With DFT (r2SCAN), we obtain for CrPt4Ni3 (space group I4/mmm) (remark: doubtful) a heat of formation of -0.21 eV/atom.

Calculations on Fr3HF2 (space group P-3m1) with HSEsol yield a calculated minimum direct energy gap of 3.913 eV, a Hill-averaged shear modulus G_H of 9.33 GPa, a Young's modulus (Voigt–Reuss–Hill average) of 24.02 GPa, a single-crystal elastic constant C11 of 30.30 GPa, a single-crystal elastic constant C12 of 11.59 GPa and a single-crystal elastic constant C13 of 14.20 GPa.

With DFT (r2SCAN), we obtain for Ta7Ni (space group Im-3m) (+2.25% (110) biaxial strain) a theoretical density of 15.82 g/cm³, a mean distance to the closest neighbouring atom of 2.783 Å, a d_min(Ta–first shell) of 2.783 Å, a maximum distance from Ta to its first-shell neighbors of 2.873 Å and a lattice strain Δd/d_0 of the (110) planes of -2.641 %.

With DFT (LDA), we obtain for A15 V3Co a density of states within about 0.2 eV of the Fermi energy of 0.808 states/eV per atom.